* Chevrel-phase YMo6S8, neutral sulfur-site vacancy (V_S) (next to 4 Mo), 30-atom simulation cell, with respect to the elemental phases: PET-OMAD-S (machine-learned potential) E_f 3.54 eV
* ScGa3Al2N6 (scandium gallium aluminum nitride) (P-4m2), neutral aluminum-site vacancy (V_Al), 48-atom simulation cell, with respect to the elemental phases: r²SCAN+rVV10 E_f 9.21 eV
* Ta2NbWCo8 (P3m1), neutral W-on-Ta antisite (next to 12 Co, 3 Ta and 1 W), 36-atom cell, from the pure elements: GGA-PBEsol E_f 0.61 eV
* MgHfTi2O7 (magnesium hafnium titanium oxide) (C2), neutral titanium-site vacancy (V_Ti), 33-atom simulation cell, with respect to the elemental phases: r²SCAN+rVV10 (remark: doubtful: it includes the strain energy of another functional's geometry) E_f 16.30 eV
* Sr2Ag3AlSn4 (P-4m2), neutral Ag-on-Sn antisite (site 1 of 3), 30-atom cell, from the pure elements: r²SCAN+D3(BJ)-ATM (remark: doubtful) E_f 0.42 eV
* Cs2AgCuO4 (Amm2), neutral Cu vacancy, 32-atom cell, from the pure elements: HSE06 hybrid DFT (remark: doubtful: it includes the strain energy of another functional's geometry) E_f 5.20 eV
* Y4Sc3InN8 (P2/m), neutral Sc vacancy (site 1 of 2), 32-atom cell, from the pure elements: vdW-DF-cx (remark: doubtful: it includes the strain energy of another functional's geometry) E_f 10.12 eV
* K3BiAs6Se12 (P-3), neutral potassium self-interstitial (K_i), 44-atom simulation cell, with respect to the elemental phases: GGA-PBEsol (remark: doubtful) E_f -0.23 eV